Calculated properties

## single-silanol-terminated (101) surface of α-cristobalite SiO₂ with a hydroxyl density of 4.9 nm⁻², etch step (*O)3Zr(OH) + HCl(g) → (*O)3ZrCl + H2O(g) (HCl replacing OH; Zr in place of the reacting Si atom), computational cell spanning 1.63 nm² in the surface plane
HSE06-D3(BJ)//r2SCAN+rVV10 with a ωB97M-V cluster correction results
remark: r2SCAN+rVV10 missed its lab check on barriers; a higher saddle may lie on the way; the saddle covers only a later part of the step; the saddle may be that of another motion
energy barrier measured from the path's initial state: 0.37 eV
ΔETS vs. isolated reactants: -0.91 eV
overall Ea (max. rise from any state to a later one, incl. desorption): 0.87 eV

## HCOOH(ads) → CHOH(ads) + O(ads) on the Ru(0001) surface
harmonic transition-state theory on optB88-vdW//rev-vdW-DF2 results
remark: the same calculation in rev-vdW-DF2 missed its lab check on barriers
log₁₀ of the forward rate constant kf (s⁻¹) at 200 °C: 5.6
log₁₀ of the forward rate constant kf (s⁻¹) at 300 °C: 6.7
log₁₀ of the forward rate constant kf (s⁻¹) at 400 °C: 7.5
log10(k_rev/s⁻¹) at 300 °C, per site at unit coverages: 2.6
log₁₀ of the surface reaction probability per collision from the gas phase at 300 °C: -2.5

## β-Ga2O3 (C2/m), vacancy of O next to a vacancy of O, on the O site with 3 Ga neighbours at a mean 1.91 Å and the O site with 3 Ga neighbours at a mean 1.87 Å, net spin 1 μB at charge +3 and 0 μB at charge +2, in a metastable form at charge +3
DD-r2SCAN results
remark: one charge is never the lowest (negative U); the pair isn't bound at some charges; the host also self-traps holes; such barriers missed their lab check, and real ones can be far lower
Eb,p (classical, CC diagram, q = +2 before capture): 0.01 eV
ΔEb for h⁺ capture (Marcus), initial charge state +2: 0.00 eV

## m-hafnium(IV) oxide, defect pair of interstitial H and interstitial O (Hᵢ–Oᵢ), net charge +1, at the O lattice position having 3 Hf atoms 2.04 to 2.14 Å away
r2SCAN meta-GGA results
atoms-in-molecules (AIM) charge of one oxygen atom 3.8 Å from the defect's center: -1.36 e
atoms-in-molecules (AIM) charge of one oxygen atom 3.9 Å from the defect's center: -1.28 e
atoms-in-molecules (AIM) charge of one hafnium atom 4.1 Å from the defect's center: 2.65 e
atoms-in-molecules (AIM) charge of one oxygen atom 4.3 Å from the defect's center: -1.34 e

## alpha-aluminum(III) oxide (R-3c, #167), defect pair of an Al vacancy defect and interstitial H (Vac_Al–Hᵢ), charge -1, spin 1/2, about C1 symmetry, nucleus: O with 3 Al at 1.87 to 1.94 Å, with the most spin
DD-PBE0 on HSE06 geometries results
isotropic ¹⁷O HFCC: -54.1 MHz
electron–nuclear dipolar coupling constant T for ¹⁷O (A∥ = A_iso + 2T): -125 MHz
¹⁷O quadrupolar coupling constant CQ: -13.8 MHz
atomic spin population (Voronoi partitioning): 0.805 electrons

## B–I pair (neutral atoms, isolated), lowest-lying state found, central collision (b = 0), energy in the centre-of-mass frame
scalar-relativistic Hartree-Fock results
remark: not checked against measurements
minimum internuclear distance at a collision energy of 1000 eV: 0.4116 angstrom
minimum internuclear distance at a collision energy of 3000 eV: 0.258 angstrom

## the reaction Co(iPr-amd)2* → Co(iPr-amd)* + iPr-amd* on Si-terminated CoSi2(111), iPr-amd: N,N'-diisopropylacetamidinate
harmonic transition-state theory on RPBE//rev-vdW-DF2 results
remark: may be bound too weakly, as this method favours another spin; the barrier may be far too high, as the path may not begin at the reactant's lowest pose; DFT didn't follow the whole path; the reactant is unbound in this method, so this means little
log₁₀ of the forward rate constant kf (s⁻¹) at 200 °C: 7.6
log₁₀ of the forward rate constant kf (s⁻¹) at 300 °C: 8.7
log₁₀ of the forward rate constant kf (s⁻¹) at 400 °C: 9.5

## amorphous WO3 with 4.1 OH per nm² (a model of tungsten's native oxide), reaction [C4H12NSi]H* + Hf(NMe2)4 → [C4H12NSi]Hf(NMe2)3* + HNMe2 (Hf(NMe2)4 = tetrakis(dimethylamido)hafnium) at a full inhibitor layer of bis(dimethylamino)dimethylsilane (bound by SiMe2(NMe2)2 + 2 H* → SiC4H13N* + C2H7N; 2.0 per nm²), 1.46 nm² cell
HSE06-D3(BJ)//r2SCAN+rVV10 results
remark: not checked against measurements; one patch of a glass that a learned potential made; other bonds change too; the reference layer relaxed to a lower form
reaction energy with the products still adsorbed, referenced to the separated reactants: -1.33 eV
reaction energy to the fully separated products, referenced to the separated reactants: -0.27 eV

## diamond cubic Si (Fd-3m), interstitial Cl, in its lowest form at each charge
r2SCAN meta-GGA results
relaxation volume in charge state +1 with the Fermi level at the valence band maximum: 21.1 Å³
trace of the relaxation volume tensor for q = +1, EF at the CBM: 18.3 Å³
strain derivative of the defect formation energy, dE_f/dε, for biaxial tension in the (001) plane, q = +1, EF at the VBM: -162 meV/%
minimum ∂E_form/∂ε over orientations, uniaxial tension along [110] with lateral relaxation, charge state +1, Fermi level at Ev: -154 meV/%
maximum strain derivative of the defect formation energy over orientations, uniaxial tension along [110], charge state +1, Fermi level at the VBM: 3 meV/%

## Pca2₁ Hf₀.₅Zr₀.₅O₂ with 6.25% Si on the cation sites, (111) layer strained biaxially by -1%, random alloy modelled by a single Hf₁₅Zr₁₅Si₂O₆₄ SQS, no domain walls, long axis as 1 and polarization direction as 3, fluorite taken as the nonpolar reference
r2SCAN meta-GGA results
remark: not checked against measurements
e33: -2.22 C m⁻²
e31: -2.70 C m⁻²
e32: -1.83 C m⁻²
e15: -0.54 C m⁻²
e24: 0.75 C m⁻²

## H at an interstitial site in low-density amorphous InGaZnO₄, ρ = 5.53 g cm⁻³, number of atoms: 168, sample index: 8, Fermi level: CBM, reference: ½H₂
HSE06 (relaxed in HSE06) results
remark: a learned potential made the glass; not checked against measurements; includes a lasting rearrangement of the glass
minimum formation energy across sites in the -1 charge state (O–H configuration with two electrons trapped nearby): -0.38 eV

## reaction of adsorbed cyclo[C(O)CH₂CH₂CHCHCH₂CH₂CH] with adsorbed O to adsorbed cyclo[C(O)CH₂CHCHCHCH₂CH₂CH] and OH on Cu(111)
harmonic transition-state theory on rev-vdW-DF2 results
remark: this method missed its lab check on barriers
log10 of the forward rate constant in s⁻¹ at 200 °C, per site at unit coverages: 8.3
log10 of the forward rate constant in s⁻¹ at 300 °C, per site at unit coverages: 9.0
log10 of the forward rate constant in s⁻¹ at 400 °C, per site at unit coverages: 9.5
log10(k_rev/s⁻¹) at 300 °C, per site at unit coverages: 7.0